First-principles data

harmonic transition-state theory on rev-vdW-DF2 predicts that SiCl₂(a) → SiCl(a) + Cl(a) on the Rh(111) facet (remark: this method missed its lab check on barriers) has a log10 of the rate constant of the forward reaction in s⁻¹ at 200 °C of 11.6, a log10 of the rate constant of the forward reaction in s⁻¹ at 300 °C of 11.8, a log10 of the rate constant of the forward reaction in s⁻¹ at 400 °C of 12.0, a lg(k_rev/s⁻¹) at 300 °C, site-normalised, unit coverages of 7.1 and a log10 of the reactive sticking coefficient at 300 °C of 0.0.
harmonic transition-state theory on rev-vdW-DF2 predicts that bond cleavage in CH₂CCH* yielding CH₂CC* + H* on ε-TaN(101̄1) terminated by N atoms (remark: this method missed its lab check on barriers) has a log10 of the rate constant of the forward reaction in s⁻¹ at 200 °C of 3.0, a log10 of the rate constant of the forward reaction in s⁻¹ at 300 °C of 4.8, a log10 of the rate constant of the forward reaction in s⁻¹ at 400 °C of 6.1 and a lg(k_rev/s⁻¹) at 300 °C, site-normalised, unit coverages of 4.1.
harmonic transition-state theory on optB88-vdW//rev-vdW-DF2 gives the reaction Mo(CH2CHCH2)Cp(CO)2* → MoCp(CO)2* + CH2CHCH2* on Mo(110) precovered with 4.6 H per nm² (1.75 nm² cell) (remark: the same calculation in rev-vdW-DF2 missed its lab check on clean surfaces' barriers; a bond is so stretched that an adsorbate may be little more than its pieces; an adsorbed state may be short-lived; only an estimate, as no saddle converged; may be too fast, as any rise to the separated fragments isn't counted) a log10 of the rate constant of the forward reaction in s⁻¹ at 200 °C of 11.4, a log10 of the rate constant of the forward reaction in s⁻¹ at 300 °C of 11.6 and a log10 of the rate constant of the forward reaction in s⁻¹ at 400 °C of 11.8.
harmonic transition-state theory on optB88-vdW//rev-vdW-DF2 gives transfer of the CH₃C(O)CC(CH₃)O ligand from adsorbed Ir(CH₃C(O)CC(CH₃)O) to the Ir(111) surface, giving Ir* and CH₃C(O)CC(CH₃)O* (remark: the same calculation in rev-vdW-DF2 missed its lab check on barriers) a log10 of the rate constant of the forward reaction in s⁻¹ at 200 °C of 4.8, a log10 of the rate constant of the forward reaction in s⁻¹ at 300 °C of 6.3, a log10 of the rate constant of the forward reaction in s⁻¹ at 400 °C of 7.4 and a lg(k_rev/s⁻¹) at 300 °C, site-normalised, unit coverages of 8.1.
harmonic transition-state theory on optB88-vdW//rev-vdW-DF2 predicts that the (CH₃)₃CNH₂ + O → CH₃C(CH₂)(CH₃)NH₂ + OH reaction with all species adsorbed on Ru(0001) (remark: the same calculation in rev-vdW-DF2 missed its lab check on barriers) has a log10 of the forward rate constant in s⁻¹ at 200 °C, per site at unit coverages of -2.7, a log10 of the forward rate constant in s⁻¹ at 300 °C, per site at unit coverages of -0.1, a log10 of the forward rate constant in s⁻¹ at 400 °C, per site at unit coverages of 1.8 and a lg(k_rev/s⁻¹) at 300 °C, site-normalised, unit coverages of 4.8.
harmonic transition-state theory on r²SCAN+rVV10//rev-vdW-DF2 predicts that MoN(CO)* → MoN* + CO* on the Mo/N-terminated β-Mo₂N(001) surface (remark: the same calculation in rev-vdW-DF2 missed its lab check on barriers; the saddle is mainly another motion than the bond's breaking) has a log10 of the rate constant of the forward reaction in s⁻¹ at 200 °C of 9.9, a log10 of the rate constant of the forward reaction in s⁻¹ at 300 °C of 10.5, a log10 of the rate constant of the forward reaction in s⁻¹ at 400 °C of 10.8 and a lg(k_rev/s⁻¹) at 300 °C, site-normalised, unit coverages of 11.1.
harmonic transition-state theory on RPBE//rev-vdW-DF2 gives the reaction Al(N(CH3)2)3I* → Al(N(CH3)2)2I* + N(CH3)2* on Al-terminated Al3Ta(110) (remark: the barrier may be too low, as DFT didn't follow the whole path) a log10 of the rate constant of the forward reaction in s⁻¹ at 200 °C of 10.3, a log10 of the rate constant of the forward reaction in s⁻¹ at 300 °C of 10.7, a log10 of the rate constant of the forward reaction in s⁻¹ at 400 °C of 11.0 and a lg(k_rev/s⁻¹) at 300 °C, site-normalised, unit coverages of -1.3.
harmonic transition-state theory on RPBE//rev-vdW-DF2 predicts that the reaction chain-C6* → CCCCC* + C* on Al-terminated γ-TiAl(110) (chain-C6: a chain of bare carbon atoms) (remark: the surface itself rearranges; a much lower path may exist) has a log10 of the rate constant of the forward reaction in s⁻¹ at 200 °C of -1.6, a log10 of the rate constant of the forward reaction in s⁻¹ at 300 °C of 1.0, a log10 of the rate constant of the forward reaction in s⁻¹ at 400 °C of 2.8 and a lg(k_rev/s⁻¹) at 300 °C, site-normalised, unit coverages of -1.3.